Task: estimate the r²SCAN result for vanadium (V, which isn't a vacancy) on Si's site next to interstitial C in 4H-SiC (P63mc) (4H polytype, charge +2, Cs symmetry, local vibrational mode: the 2nd highest of 3 found about its light atoms, mostly of atoms other than the defect's C, in a phonon gap) (remark: its lab check passed, but had no case like this; further local modes may be missing).
Answer: harmonic isotopic shift Δν relative to ¹²C on ¹³C labeling of a single site 1.47 Å from the C of the defect -16.7 cm⁻¹